Computed values

Crystal; Symmetry; System; Method; Remark; Result
amorphous Al2O3 with 7.2 OH per nm²; -; O atom (bonded to C, and to Al of the surface) of intact adsorbed benzaldehyde, coverage 0.90 per nm²; r²SCAN ΔSCF on r²SCAN+rVV10 geometries; "not checked against measurements; one small patch, and a learned potential made the glass; the surface is metastable, as it has a lower form; less sure, as electrons probably drifted into a level that the hole pulls down"; "core-level O 1s binding-energy shift (relative to O bonded to C in gaseous benzaldehyde) 0.58 eV; final-state (screening) part of the O 1s shift (relative to O bonded to C in gaseous benzaldehyde) -0.97 eV"
Cu(acac)2 adsorbed on Al-terminated θ-CuAl2(001) precovered with 2.7 C2H5 per nm²; -; 1.83 nm² cell, acac: acetylacetonate; RPBE//rev-vdW-DF2; "the same calculation in rev-vdW-DF2 missed its lab check on clean surfaces; the surface itself rearranges; a bond is so stretched that an adsorbate may be little more than its pieces; it may split as it lands"; "Ead (negative = bound) -1.22 eV; adsorption energy relative to that on the clean surface (positive = destabilized) 0.85 eV"
a-Si3N4 with 4.3 NH2/nm² and 4.3 NH/nm²; -; "MoO2Cl2 adsorbed on a full inhibitor layer of butyltrihydroxysilane (bound by Si(nBu)(OH)3 + NH2* → SiC4H11O3* + NH3; 3.4 per nm²), 1.16 nm² surface unit cell"; optB88-vdW//r²SCAN+rVV10; "not checked against measurements; one patch of a glass that a learned potential made; the slab has a lower form"; molecular adsorption energy (negative if bound) -0.59 eV
CoSi; P213; Ag on Co's site; RPBE + defect scattering theory; "not checked against measurements; only the initial slope, as a whole at.% may add far less; may not be converged with the cell's size"; residual resistivity per atomic percent in the dilute limit 229 μΩ cm per at.%
interstitial H in amorphous In-Zn oxide (In:Zn = 1:2); -; charge +1, as a hydroxyl whose O is bonded to In at 2.09 Å, In at 2.17 Å, with the next O 1.8 Å from H; DFT-r2SCAN; "a learned potential made the glass; this method's wavenumbers just missed their lab check"; "O-H stretching mode frequency (harmonic) 3395 cm⁻¹; O-H bond length 0.980 Å; net atomic charge of H from Bader analysis 0.61 e"
vacuum-separated ZrO2 (101) slab containing 8 cation planes and constructed from the non-centrosymmetric orthorhombic structure (space group Pca2_1); -; polar axis along c, NH substituted for O, 3 per face per 37 Å² cell, face polarity as cut; r²SCAN+rVV10; "not checked against measurements; the film left that phase as it relaxed, and what it became depends on the search"; separation of cation layers 7 and 8 (layer 1 at the face with positive polarization charge) 1.527 Å
non-crystalline InGaZnO4 carrying 6.9 OH per nm² of surface; -; "C atom (bonded to 3 H and N; C-N 1.47 Å; one of 5 alike) of intact adsorbed ZrCp(NMe2)3, at a coverage of 0.86/nm²"; PBEsol ΔSCF on r²SCAN+rVV10 geometries; "its lab check passed, but had no case like this; one small patch, and a learned potential made the glass; the surface is metastable, as it has a lower form; at best metastable, as a reacted form is lower"; C 1s core ionization energy (relative to the vacuum level of the surface with no adsorbate, calibrated using one experimental peak) 290.28 eV
non-polar orthorhombic (Pbcn) HfO2 with Yb on 6.25% of the cation sites and compensating vacancies on 1.56% of the O sites; -; stress-free, one quasi-random Hf30Yb2O63 cell; DFT-PBEsol; not checked against measurements; energy relative to the polar orthorhombic Pca2_1 phase 83.5 meV per formula unit
diamond cubic Si; -; Zn–N complex (Zn_{Si}–N_{Si}), charge 0, spin 1/2, about Cs symmetry, nucleus: Zn with 3 Si at 2.39 to 2.48 Å and 1 N at 2.40 Å, part of the defect, 2.48 Å from the atom with the most spin; r²SCAN on HSE06 geometries; the isotropic part lacks core polarization; "isotropic part of the zinc-67 hyperfine coupling -15.2 MHz; ⁶⁷Zn anisotropic hyperfine constant b (A∥ = a + 2b) 8.22 MHz"
reaction Ru(dmpd)2* + O* → Ru(CH3C(CH)CHC(CH2)CH3)(dmpd)* + OH* on Ru(0001); -; dmpd: 2,4-dimethylpentadienyl; harmonic transition-state theory on r²SCAN+rVV10//rev-vdW-DF2; "the same calculation in rev-vdW-DF2 missed its lab check on barriers; a lower path, on which other bonds change too, may exist"; "log10 of the forward reaction rate per site in s⁻¹ at unit coverages and 200 °C 1.8; log10 of the forward reaction rate per site in s⁻¹ at unit coverages and 300 °C 3.8; log10 of the forward reaction rate per site in s⁻¹ at unit coverages and 400 °C 5.3; log10 of the reverse rate constant in s⁻¹ at 300 °C, per site at unit coverages -22.1"
the first transition state in the aqueous cleavage of the B-O bond of [B(OH)F2-OSiH3]⁻ (a cluster model of borosilicate glass) by acid hydrolysis with H3O⁺; -; "3 further explicit waters, etchant at 1 mol/L, dissociative path; at this point: B-O breaks"; ωB97M-V/SMD//B3LYP-D4; -; "Wiberg bond index (WBI) for the B-O bond to the departing group 0.20; intrinsic atomic orbital partial charge on the central boron atom 1.07 e; IAO charge on the leaving O -0.84 e"
HCl/SiO2(0001) (α-quartz, 1.4 molecules nm⁻² adsorbed on the clean siloxane-bridged surface); -; surface unit cell of 1.44 nm²; RPBE//r²SCAN+rVV10; a rebuilt layer, which a real surface needn't reach; shift of the vacuum level from the unmodified surface, relative to the potential deep in the slab -0.20 eV
amorphous SiO2 on rutile SnO2(101); -; mean line of the regular O atoms inside the rutile SnO2 in a stack; HSE06 ΔSCF; one small model of the interface; core-level O 1s binding energy (from the valence band maximum of rutile SnO2, calibrated to one measured line) 527.71 eV
the gas-phase dissociative ionization e⁻ + HfCl3(StBu) → HfCl3⁺ + StBu + 2 e⁻; -; -; r²SCAN-D4//ωB97X-D3(BJ); not checked against measurements; thermochemical threshold Eth(0 K) 11.68 eV
vacuum-separated HfO2 (111) slab containing 5 cation planes and constructed from the non-centrosymmetric orthorhombic structure (space group Pca2_1); -; polar axis ∥ c, double-sided H2O adsorption at 2 per 45 Å² per face; LDA on r²SCAN+rVV10 geometries; "the same calculation in r2SCAN+rVV10 missed its lab check; includes the effect of the field from its faces' net charge"; average adsorption energy E_ads per H2O molecule, referenced to the clean slab (negative if favourable) -1.781 eV
gaseous trichloro(propyl)silane (Si(nPr)Cl3); -; Si atom (bonded to C and 3 Cl), isolated gas-phase molecule; HSE06 ΔSCF on r²SCAN+rVV10 geometries; -; "silicon 2p3/2 ionisation energy referred to the vacuum level and calibrated against one measured line 108.98 eV; EB(Si 2p3/2) − EB(Si 2p3/2 of Si bonded to 4 H in gas-phase SiH4) 1.88 eV"
(2×1) Si0.5Ge0.5(100) with one hydrogen atom chemisorbed on each atom of the surface dimers; -; etch step (*Ge)2(*GeH)SiH + HF(g) → (*Ge)(*GeH)SiHF + *GeH (HF breaking the Si-Ge back bond), fourfold-coordinated Si, initially 1.49 Å from H and 2.38/2.39/2.45 Å from its Ge neighbors, 2.39 Å bond dissociates, 1.22 nm² simulation cell; transition-state theory on HSE06-D3(BJ)//r²SCAN+rVV10 with a ωB97M-V cluster correction; "r2SCAN+rVV10 missed its lab check on barriers; one random arrangement of the alloy"; "log10 of the reaction rate per free site in s⁻¹ from the gas phase at 1 Torr and 25 °C -22.2; log10 of the reaction rate per free site in s⁻¹ from the gas phase at 1 Torr and 250 °C -11.3; log10 of the reaction rate per free site in s⁻¹ from the gas phase at 1 Torr and 600 °C -5.4; log10 of the rate constant in s⁻¹ for passage from the adsorbed state through the TS at 25 °C -16.2; log10 of the rate constant in s⁻¹ for passage from the adsorbed state through the TS at 250 °C -4.2"
gaseous SiHBr3; -; at 10 Pa with 100 Pa N2 as the bath gas; unimolecular rate theory on ωB97M-V//PBE0-D3(BJ); this method missed its lab check on main-group rates; "log10 of the total unimolecular decomposition rate constant in s⁻¹ at 100 °C, one-step channels -22.7; log10 of the total unimolecular decomposition rate constant in s⁻¹ at 200 °C, one-step channels -15.0; log10 of the total unimolecular decomposition rate constant in s⁻¹ at 300 °C, one-step channels -10.0; log10 of the total unimolecular decomposition rate constant in s⁻¹ at 400 °C, one-step channels -6.6; T at which k_uni,tot = 0.01 s⁻¹ (one-step decomposition) 615 °C"
gas-phase dissociative electron attachment e⁻ + Ga(NMe2)3 → Ga(NMe2)2 + NMe2⁻; -; -; r²SCAN-D4//ωB97X-D3(BJ); not checked against measurements; thermochemical threshold Eth(0 K) 2.44 eV
wz-Al0.75Sc0.25N:Zn,Si with 2.08% Zn and 2.08% Si as percentages of all cation sites; -; fully relaxed Al34Sc12SiZnN48 supercell, one special quasi-random structure; DFT-r2SCAN; -; "static k value perpendicular to the c-axis at fixed strain 9.18; ε33^S (static) 11.98"
β-Ga2O3; -; substitutional B on the Ga site (B_{Ga}), B replacing tetrahedral Ga, relaxed off-site geometry, charge state 0; DFT-PBEsol; -; "B self-force constant along the softest principal axis 10.4 eV/Å²; middle eigenvalue of the on-site force-constant matrix of B 38.9 eV/Å²; on-site IFC of B (stiffest axis) 41.2 eV/Å²"
a-InGaZnO (In:Ga:Zn = 1:1:4); -; O atom (bonded to 1 In, 1 Ga and 1 Zn at 1.84 to 2.13 Å), defect-free quenched configuration #4; LAK on r²SCAN geometries; "such values missed their lab check; a learned potential made the glass"; nuclear quadrupole coupling constant C_Q of ¹⁷O 4.81 MHz
reaction AlH(Cp)* → Al(Cp)* + H* on Al-terminated RuAl(100); -; -; rev-vdW-DF2; -; "length of the breaking Al-H bond in the transition state 2.56 Å; modulus of the imaginary harmonic frequency of the transition structure on a rigid slab 84 cm⁻¹; Bader charge on the adsorbate in the transition state (net) -0.82 e; ΔE_ZPE‡ for the forward reaction -0.04 eV"
anatase TiO2(101) after O-to-Cl exchange of 1.7 O atoms/nm² (2 Cl per O removed), starting from the clean surface; -; reaction O(surface) + 2 HCl(g) → 2 Cl(surface) + H2O(g), surface unit cell of 1.16 nm²; r²SCAN+rVV10; not checked against measurements; "coverage-averaged reaction energy, 0 → this coverage -1.03 eV; incremental reaction energy, averaged from 0.9 per nm² up to this coverage -1.03 eV"
a-InGaO (In:Ga = 3:1); -; "In atom (bonded to 6 O; 3.22 Å from the defect) at interstitial H (charge -1; as a hydroxyl; nearest metals In at 2.5 Å, In at 2.5 Å, In at 2.8 Å, In at 3.0 Å and In at 3.1 Å)"; HSE06 on r²SCAN geometries; "such values missed their lab check, which had only other elements; a learned potential made the glass; it may ionize in a larger cell; metals trap two of the electrons, and in HSE06 such forms are almost never as stable as charge +1; includes a lasting rearrangement of the glass"; ¹¹⁵In C_Q 285 MHz
the gas-phase dissociative ionization e⁻ + WCl3(OH) → WCl3⁺ + OH + 2 e⁻; -; -; B2GP-PLYP-D3(BJ)//ωB97X-D3(BJ); "not checked against measurements; a ground state's spin is unsure"; thermochemical threshold Eth(0 K) 12.36 eV
polar orthorhombic (Pca21) HfO2 with Gd on 3.12% of the cation sites and F on 1.56% of the anion sites; -; stress-free, one Hf31GdO63F SQS, most favourable unconstrained ferroelectric reversal path identified in a cell of 32 f.u.; DFT-PBEsol; not checked against measurements; polarisation switching barrier 57.1 meV per formula unit
cubic Sc2O3; -; substitutional Ti on the Sc site (Ti_{Sc}), lattice site of multiplicity 8 and Wyckoff letter a, bonded to 6 O, bond lengths averaging 2.12 Å; DFT-r2SCAN; -; "dNN(Ti–O) at q = -1 2.13 Å; off-center distance of the Ti dopant, charge state -1 0.00 Å"
Ti(0001) substrate with a pseudomorphic Pt coating; -; -; r²SCAN+rVV10; -; biaxial misfit strain relative to the film's own fcc (111) plane (tensile positive) 5.5 %
gaseous Al(CH3)Br2; -; at 10 Pa with 100 Pa N2 as the bath gas; unimolecular rate theory on ωB97M(2)//PBE0-D3(BJ); the same calculation in ωB97M-V missed its lab check on main-group rates; "log₁₀ k_uni,tot (s⁻¹), upper bound for one-step decomposition at T = 100 °C -30.5; log₁₀ k_uni,tot (s⁻¹), upper bound for one-step decomposition at T = 200 °C -20.3; log₁₀ k_uni,tot (s⁻¹), upper bound for one-step decomposition at T = 300 °C -13.9; log₁₀ k_uni,tot (s⁻¹), upper bound for one-step decomposition at T = 400 °C -9.6; temperature at which the upper bound on the total single-step unimolecular decomposition rate constant reaches 0.01 s⁻¹ 725 °C"
Al12Mo; Im-3, No. 204; crystal structure from r2SCAN; PBEsol + Boltzmann transport with a constant mean free path; not checked against measurements; "orbital MR (B ⊥ I, Bλ = 100 T nm, three-axis average) 4.4 %; orbital MR (B ⊥ I, Bλ = 1000 T nm, three-axis average) 110 %; longitudinal orbital MR (three-axis average, field × mean free path = 100 T nm) 2.5 %; longitudinal orbital MR (three-axis average, field × mean free path = 1000 T nm) 39 %"
wurtzite-structure AlN with 8.33% of its cation sites occupied by Y; -; fully relaxed Al44Y4N48 supercell, one special quasi-random structure; DFT-PBEsol; the same calculation in r2SCAN+rVV10 missed its lab check; "ion-clamped dielectric constant perpendicular to c 4.85; ε∞,∥ 5.05"